First-principles data

PET-OMat-S+D3(BJ) (machine-learned potential) gives a neutral W vacancy defect (v_W) (next to 6 Se) in ordered WS0.5Se1.5 [P3m1] (vs. pure elements, 24 atoms/cell) an E_f of 4.45 eV.
optB88-vdW predicts that neutral antisite In on the Li sublattice (In_Li) in Li2LuIn [Fm-3m] (vs. pure elements, 32 atoms/cell) has an E_f of 0.22 eV.
PET-OMat-S (machine-learned potential) predicts that a neutral interstitial H atom (H_i) in hexagonal nickel(II) telluride (Ni-rich environment, 32 atoms per supercell) has an E_f of 0.87 eV.
GGA-PBE gives a neutral O vacancy defect (v_O) (site 2 of 5) in ordered Mg0.2Zn0.8O [R3m] (vs. pure elements, 30 atoms/cell) an E_f of 3.74 eV.
GGA-PBEsol gives a neutral O vacancy (next to 2 Ti) in Sr2TiTaO6 [P4/mmm] (30-atom cell, from the pure elements) an E_f of 6.42 eV.
r2SCAN meta-GGA gives a neutral O vacancy defect (v_O) (site 6 of 6) in ordered Hf0.25Zr0.75O2 [Pmm2] (vs. pure elements, 24 atoms/cell) an E_f of 6.32 eV.
GGA-PBE gives a neutral Li vacancy defect (v_Li) in LiMg [Amm2] (Li-rich chemical potentials, 32 atoms per supercell, biaxial ε∥ = -1.5% in (10-10)) an E_f of 0.82 eV.
r2SCAN meta-GGA predicts that a neutral S vacancy (site 3 of 5) in ZnS [Cm] (30-atom cell, S-rich) (remark: doubtful: it includes the strain energy of another functional's geometry) has an E_f of 3.91 eV.
GGA-PBE gives neutral antisite Se on the S sublattice (Se_S) (6-fold site) in a sheet of ordered Sc2S1.5Se1.5 (vs. pure elements, 20 atoms/cell) an E_f of 0.29 eV.
SevenNet-l3i5+D3(BJ) (machine-learned potential) gives a neutral interstitial Cu atom (Cu_i) in GeSiN2O [Cm] (vs. pure elements, 30 atoms/cell) an E_f of 1.75 eV.
RPBE predicts that a neutral Se vacancy in wurtzite CdSe [P63mc] (36-atom cell, Cd-rich) has an E_f of 1.61 eV.
TPSS predicts that a neutral N vacancy in Zr2N [P42/mnm] (24-atom cell, Zr-rich) (remark: doubtful: it includes the strain energy of another functional's geometry) has an E_f of 0.35 eV.